{"compound": "ZnPd₅", "space_group": "#65", "method": "DFT-PBEsol", "average volume per atom [Å³ per atom]": 14.3}
{"compound": "AlGa₃P₃N", "space_group": "#38", "method": "DFT (r2SCAN)", "lowest zone-center optical phonon frequency (negative if imaginary) [cm⁻¹]": 83.29}
{"compound": "Cd2N2SeS5", "space_group": "P1", "method": "DFT (r2SCAN)", "density of states within about 0.4 eV of the Fermi energy [states/eV per atom]": 0.170}
{"compound": "AuCu", "space_group": "C2/m", "method": "DFT (r2SCAN)", "density of states within about 0.4 eV of the Fermi energy [states/eV per atom]": 0.282}
{"compound": "Zn₃Pt₂Sc", "space_group": "#191", "system": "+1% biaxial strain in the (0001) plane", "method": "hybrid DFT (HSE06)", "lowest zone-center optical phonon frequency (negative if imaginary) [cm⁻¹]": 45.79}
{"compound": "NaSrSb", "space_group": "F-43m", "system": "on the lattice of NaSrAs", "method": "DFT-PBEsol", "lowest zone-center optical phonon frequency (negative if imaginary) [cm⁻¹]": 163.9}
{"compound": "Al7N2P4As", "space_group": "R3m", "method": "PET-OMat-S (machine-learned potential)", "C44 [GPa]": 40.07, "Poisson's ratio ν_H in the Hill approximation": 0.294, "Vickers hardness (empirical model) [GPa]": 6.449, "longitudinal wave velocity of the polycrystalline aggregate [km/s]": 7.325, "polycrystalline shear wave velocity [km/s]": 3.955, "Debye temperature from elastic constants [K]": 501.0}
{"compound": "AuBaSi", "space_group": "#194", "method": "DFT-PBEsol", "basal-plane ρλ [10⁻¹⁶ Ω m²]": 10.98, "ρλ figure of merit for c-axis transport [10⁻¹⁶ Ω m²]": 49.35, "Poisson's ratio ν_H in the Hill approximation": 0.327, "longitudinal wave velocity of the polycrystalline aggregate [km/s]": 3.535, "polycrystalline shear wave velocity [km/s]": 1.793, "Debye temperature from elastic constants [K]": 201.3}
{"compound": "PtMn₂Ge", "space_group": "#123", "method": "DFT-PBEsol", "remark": "without LO-TO splitting", "top zone-centre optical mode [cm⁻¹]": 272}
{"compound": "PbGe₇", "space_group": "#146", "method": "PET-OMat-S (machine-learned potential)", "incompressibility [GPa]": 45}
{"compound": "Tl₃H₂F", "space_group": "#139", "method": "MVS", "remark": "doubtful", "hole effective mass (harmonic mean over directions) [m_e]": 0.757}
{"compound": "AuAlS2", "space_group": "P42/m", "method": "rev-vdW-DF2", "formation energy [eV/atom]": -0.73}
{"compound": "SnInAu₂Sr", "space_group": "#44", "method": "r2SCAN+rVV10", "formation energy [eV/atom]": -0.51}
{"compound": "Mg3ZnSe3Te", "space_group": "Pm", "system": "on the lattice of Cd3ZnSe3Te", "method": "PET-OMat-S (machine-learned potential)", "lowest zone-center optical phonon frequency (negative if imaginary) [cm⁻¹]": 51.02}
{"compound": "VTa₅", "space_group": "#123", "system": "+3% uniaxial strain along [110]", "method": "DFT-PBEsol", "lowest zone-center optical phonon frequency (negative if imaginary) [cm⁻¹]": 52.91}
{"compound": "ScNi6P4", "space_group": "P-6m2", "method": "PBEsol+DMFT", "calculated bandgap energy [eV]": 0.00}